1. AlN(0001), with NH2 on three in four of the top Al atoms and NH3 on the rest, reaction N-H* + MoOF4 → N-MoF4(OH)*, 1.00 nm² cell: ωB97M-V//r2SCAN+rVV10 (remark: r2SCAN+rVV10 missed its lab check on barriers; a lower path may exist; includes a surface proton's move; other bonds change too; the polar slab has an unscreened field) activation barrier from the adsorbed state 0.93 eV
2. a-HfO₂ substrate with 6.7 OH per nm² after the Ru(DMBD)(CO)₃ precursor has reacted to give surface-bound Ru(DMBD)(CO)₂ and free CO, reaction Ru(dmbd)(CO)2* + H2 → RuH(CO)2(dmbd·H)* (and then RuC8H12O2 leaves to the gas), 1.19 nm² surface unit cell: HSE06-D3(BJ)//r2SCAN+rVV10 (remark: not checked against measurements; one patch of a glass that a learned potential made; the precursor's own reaction is doubtful; the saddle may be that of another motion) activation barrier from the adsorbed state 0.95 eV, transition-state energy relative to the separated reactants 0.85 eV
3. H-covered Si(001)-2×1, strained by −1.5% in its plane, reaction SiH4(g) + H* → SiH3* + H2(g) (exchange with a surface group; the molecule's Si atom gives one of its own H atoms to the leaving group, and takes the surface's) at a surface Si atom, 2.29 nm² cell: rev-vdW-DF2//r2SCAN+rVV10 (remark: not checked against measurements) activation energy from the adsorbed state 2.28 eV, transition-state energy relative to the separated reactants 2.10 eV, reverse barrier height with respect to the products in their adsorbed state 2.34 eV, maximum uphill energy along the full pathway through desorption, from any state to any later one 2.28 eV
4. α-cristobalite SiO2(101) with 4.9 single silanols per nm², etch step (*CH2)2(*O)SiF + H(g) → (*CH2)(*O)SiHF + *CH2• (H• breaking the Si-C back bond, from the Si side; CH2 in place of two of the site's O neighbours), 1.63 nm² cell: r2SCAN+rVV10 (remark: this method missed its lab check on barriers; semilocal DFT tends to lower or remove radicals' barriers) activation energy from the adsorbed state 0.62 eV, transition-state energy relative to the separated reactants 0.55 eV, reverse barrier 0.50 eV, effective barrier, defined as the largest rise from any state to a later state 0.62 eV